* CaNi5Si3 in Cmcm, No. 63, (001) facet: r2SCAN meta-GGA adsorption energy of the undissociated CO molecule with the r²SCAN meta-GGA -2.29 eV
* jadeite (NaAlSi2O6) in C2/c, (110) surface: band alignment in G0W0 (on r2SCAN's bands) E_vac − E_VBM (G0W0, lowest-energy surface) 10.00 eV, G0W0 electron affinity of the most stable surface 0.76 eV
* Zn3In2Se6 in P3m1, No. 156: r2SCAN+rVV10 B_0 56 GPa
* stannite-type CuZn2InSe4: the study of doping limits (r2SCAN, against HSE06's band edges) Fermi-level limit for hole doping, measured upward from the top of the valence band 0.30 eV, n-type Fermi-level pinning position below the conduction band edge 0.17 eV
* lanthanum orthoniobate in Cmc2_1, No. 36: r2SCAN meta-GGA enthalpy of formation -3.39 eV per atom
* Zr5Sb4 in P6_3/mcm, No. 193: DFT (PBEsol) calculated bandgap energy 0.00 eV
* CrB-type YGe in Cmcm, (111) surface, slab: large: RPBE O adsorption energy (RPBE) -1.154 eV
* BaSr2O3 in P-3m1, No. 164: PBE0 calculated bandgap energy 4.90 eV